DFT results

| crystal | symmetry | case | method | remark | result |
|---|---|---|---|---|---|
| B2 RuAl | Pm-3m | Ru-site Rh (Rh_{Ru}) | r2SCAN | not checked against measurements | relaxation volume -0.2 Å³; slope of the formation energy with tensile biaxial strain in the (001) plane 4 meV/%; slope of the formation energy with tensile strain under uniaxial stress along [100] 1 meV/% |
| 2H-WSe2 | - | Se-site I (I_{Se}) | r2SCAN+rVV10 with HSE06 band edges | this method missed its lab check on levels | zero phonon line (hole capture at charge 0) 1.20 eV; relaxation energy (hole capture at charge 0) 0.04 eV; emission width at 300 K (hole capture at charge 0) 0.10 eV |
| polar Pca2₁ HfO2 containing Mg on 3.12% of cation sites together with compensating O-site vacancies on 1.56% of O sites | - | epitaxially strained to the (111) plane of the polar phase at -3% biaxial strain, in its own lowest-energy orientation, single Hf31MgO63 SQS | r2SCAN | not checked against measurements | energy relative to the polar Pca21 film 0.0 meV per formula unit |
| amorphous Ta4N5 with one added La atom | - | initially placed in the largest voids and relaxed, averaged over sites | RPBE on r2SCAN geometries | not checked against measurements; a learned potential made the glass; the glass settled further at some sites | solution energy (against bulk La) -0.72 eV |
| hydroxylated m-HfO2(-111) with terminal and bridging OH coverages of 2.3 and 2.3 nm⁻² | - | Si atom (bonded to 3 H, and to O of the surface) of intact adsorbed SiH4, θ = 0.76 nm⁻² | HSE06 ΔSCF on r2SCAN+rVV10 geometries | its lab check passed, but had no case like this | core-level Si 2p3/2 binding energy (from the vacuum level of the adsorbate-free surface, calibrated to one measured line) 106.06 eV |
| hexagonal Ru | P63/mmc | under uniaxial compression along [10-10], all other stress components relaxed | RPBE | not checked against measurements; in r2SCAN an instability sets in before the peak | ideal compressive strength (first peak of the true stress) 60.4 GPa; engineering compressive strain at the peak stress 12 % |
| an O vacancy near the interface of SiO2 on 4H-SiC(11-20) | - | 1.7 Å into the amorphous SiO2 from interface 2, at a site bonded to 2 Si | HSE06 | one site in one model | net spin moment (charge state -1) 1 μB; shortest distance across the vacancy, Si-Si (charge state -1) 2.50 Å; largest Hirshfeld spin of one atom, on Si (charge state -1) 0.44 μB |
| gas-phase reaction SnCl3(StBu) → SnCl3 + StBu | - | - | a collision-limit estimate on ωB97M-V//PBE0-D3(BJ) | not checked against measurements | log10 of an upper bound on the high-pressure rate constant in s⁻¹ (200 °C) -11.1; log10 of an upper bound on the high-pressure rate constant in s⁻¹ (300 °C) -5.7; log10 of an upper bound on the high-pressure rate constant in s⁻¹ (400 °C) -2.0 |
| InGaZnO4 | P2/m | Zn on In's site, with its cations ordered, on the In site with 6 O neighbours at a mean 2.19 Å, net spin 1 μB at charge 0 and 0 μB at charge -1, in a metastable form at charge -1 | HSE06 | from an extrapolated curve; such barriers missed their lab check, and real ones can be far lower | Marcus capture barrier (electron capture at charge 0) 1.45 eV; classical capture barrier from the configuration-coordinate curves (hole capture at charge -1) 0.00 eV; Marcus capture barrier (hole capture at charge -1) 0.00 eV |
| P4mm PbTiO3(001) slab between two SrO-terminated SrRuO3(001) electrodes held at the same potential | - | 17 cation layers, TiO2-terminated, -3% biaxial strain, cubic perovskite SrRuO3 strained to match the film, abrupt interfaces, single domain | r2SCAN+rVV10 | not checked against measurements; sensitive to spin; carriers spilled into the film in r2SCAN+rVV10, so barriers and fields reflect a pinned band edge, not the interface | electric displacement field in the film's middle 88.7 μC/cm² |
| Cu2O(100) with bridging OH at an areal density of 5.6/nm², standing in for copper's native oxide | - | tricarbonyl(trimethylenemethane)ruthenium adsorbed on a full inhibitor layer of butylphosphonic acid (bound by BuPO3H2 + OH* → PC4H10O3* + H2O; 5.6 per nm²), less one molecule per cell,, surface cell area 1.43 nm², p = 10 Pa | transition-state theory on HSE06-D3(BJ)//r2SCAN+rVV10 | not checked against measurements; the reference layer relaxed to a lower form; with estimated vibrations | log10 of the equilibrium fractional coverage by the intact molecule, ignoring reactions (250 °C) -8.6 |
| amorphous indium gallium zinc oxide with an atomic ratio of In:Ga:Zn = 1:4:1 | - | H atom (neighbours Ga at 1.57 Å (which has 3 O), Zn at 1.66 Å (4 O); nearest O at 2.24 and 2.65 Å) at an O vacancy holding one H (charge 0; as H on metal; the missing O was bonded to 1 In, 2 Ga and 1 Zn; nearest metals Ga at 1.8 Å, Zn at 2.1 Å, In at 2.3 Å, Ga at 2.5 Å and Ga at 3.5 Å) | r2SCAN | a learned potential made the glass; it may ionize in a larger cell; this form is never the stable one in HSE06 | net s spin on the atom (in its PAW sphere) 0.003 electrons |
| the gas-phase dissociation RuEt(CO)2 → RuEt(CO) + CO | - | - | B2GP-PLYP-D3(BJ)//ωB97X-D3(BJ) | not checked against measurements | bond dissociation energy at 0 K 1.96 eV |
| amorphous indium gallium zinc oxide with an atomic ratio of In:Ga:Zn = 3:2:1 | - | Ga atom (bonded to 4 O; to 5 O without the defect; 2.38 Å from the defect) at an O vacancy holding one H (charge +1; as H on metal; the missing O was bonded to 2 In and 2 Ga; nearest metals Ga at 2.1 Å, In at 2.2 Å, In at 2.2 Å, Ga at 2.4 Å and In at 3.5 Å) | LAK on r2SCAN geometries | such values missed their lab check; a learned potential made the glass | quadrupole coupling C_Q of ⁷¹Ga 27.1 MHz |
| Si | - | substitutional Pt dopant adjacent to C in an interstitial position (Pt_{Si}–C_{i}), charge -1, spin 1/2, about Cs symmetry, nucleus: Si with 1 C at 1.87 Å, 3 Si at 2.30 to 2.51 Å and 1 Pt at 2.40 Å, 1.87 Å from the atom with the most spin, mean of 2 alike | PBEsol on HSE06 geometries | another electronic state than HSE06's; the isotropic part lacks core polarization | isotropic ²⁹Si hyperfine coupling a -14.7 MHz; axial ²⁹Si hyperfine coupling b (A∥ = a + 2b) -5.93 MHz |
| MgO | Fm-3m | Ni on Mg's site, neutral, 2 unpaired electrons | r2SCAN | - | distance from Ni to O (the 6 nearest O) 2.11 Å; stretching force constant between Ni and O (the 6 nearest O) 2.3 eV/Å² |
| GaN | - | Ga-site Cd adjacent to H in an interstitial position (Cd_{Ga}–H_{i}), charge 0, Cs symmetry, local vibrational mode: the 3rd highest of 4, a bend or wag of H across its bond to N | PBEsol at r2SCAN's lattice | - | harmonic wavenumber 944 cm-1 |
| the gas-phase reaction AlCl2(OH) → AlCl2 + OH | - | - | a collision-limit estimate on ωB97M-V//PBE0-D3(BJ) | not checked against measurements | log10 of an upper bound on the high-pressure rate constant in s⁻¹ (200 °C) -40.9; log10 of an upper bound on the high-pressure rate constant in s⁻¹ (300 °C) -30.7; log10 of an upper bound on the high-pressure rate constant in s⁻¹ (400 °C) -23.6 |
| tetragonal (P42/nmc) Hf0.5Zr0.5O2 with Ce on 6.25% of the cation sites | - | clamped to the polar phase's (111) plane at +2% biaxial strain, in its own lowest orientation, one quasi-random Hf15Zr15Ce2O64 cell | HSE06 on r2SCAN+rVV10 geometries | not checked against measurements; the tetragonal cell is distorted, and is tetragonal only on average | highest filled level relative to the polar Pca21 film's (aligned at the anions) -0.08 eV; lowest empty level relative to the polar Pca21 film's (aligned at the anions) 0.04 eV |
| gaseous Nb(NtBu)Cl2 | - | name: (tert-butylimido)dichloroniobium | binary-encounter-Bethe (BEB) theory on Hartree-Fock orbitals with an ωB97M-V threshold | not checked against measurements; Hartree-Fock's electronic state may differ from DFT's | peak total electron-impact ionization cross section 22.2 Å²; electron energy at the peak of the ionization cross section 74 eV |
| Sc-substituted wurtzite AlN (25% cation-site substitution) | - | (0001) layer under equibiaxial strain of +3%, one Al36Sc12N48 special quasi-random cell, domain-wall-free polarity inversion through the h-BN-like layered structure | PBEsol | - | spontaneous polarization (half the charge switched along c) 92.8 μC/cm² |
| methylated amorphous SiO2 as a model for SiOCH, with 2.8 Si–CH3 nm⁻² and 1.4 OH nm⁻² | - | reaction O-[C5H15N2Si]* + Ru(EtCp)2 → O-Ru(EtCp)* + [C5H15N2Si]EtCp (Ru(EtCp)2 = bis(ethylcyclopentadienyl)ruthenium) at a full inhibitor layer of tris(dimethylamino)(methyl)silane (bound by SiMe(NMe2)3 + H* → SiC5H15N2* + C2H7N; 0.7 per nm²), surface cell area 1.45 nm², p = 10 Pa | transition-state theory on optB88-vdW//r2SCAN+rVV10 | not checked against measurements; from a constrained structure, not a true saddle; one patch of a glass that a learned potential made; the slab may have a lower form; with estimated vibrations | log10 of the rate constant of the reaction from the adsorbed state in s⁻¹ (250 °C) -26.3 |
| amorphous indium gallium zinc oxide with an atomic ratio of In:Ga:Zn = 5:1:6 | - | O atom (neighbours Ga at 1.87 Å (which has 3 O), Zn at 2.00 Å (4 O), In at 2.22 Å (6 O); 2.89 Å from the defect) at an O vacancy (charge +1; the missing O was bonded to 1 In, 1 Ga and 1 Zn; nearest metals Ga at 1.8 Å, Zn at 2.1 Å, In at 2.4 Å, Zn at 3.3 Å and Zn at 3.8 Å) | HSE06 on r2SCAN geometries | not checked against measurements; a learned potential made the glass; it may ionize in a larger cell; this form is never the stable one in HSE06 | isotropic ¹⁷O hyperfine coupling -67.8 MHz; principal ¹⁷O hyperfine value (smallest in size) -56.7 MHz; principal ¹⁷O hyperfine value (middle in size) -57.5 MHz; principal ¹⁷O hyperfine value (largest in size) -89.1 MHz |
| α-Al2O3 | R-3c | P on Al's site, net spin 0 μB at charge 0 and 1 μB at charge -1 | DD-r2SCAN | other motions may carry the capture; from an extrapolated curve; such barriers missed their lab check, and real ones can be far lower | Marcus capture barrier (hole capture at charge -1) 1.00 eV |